First-principles data

Within r2SCAN molecular dynamics, a knocked-on silicon atom in ordered Si0.5Ge0.5 (F-43m, no. 216) (coordination 4 Ge, 144-atom box, 0 K, recoil angle ≈3° to [111] and 3° to a PKA-to-neighbor bond vector, impact parameter b = 0.1 Å for Ge 2.4 Å ahead) (remark: not checked against measurements; from the kinematics of one head-on collision with a free atom) is found to have an E_min of Xe ions to transfer Ed (any surviving defect) of 25.8 eV and an electron beam energy threshold for any lasting displacement damage of 165 keV.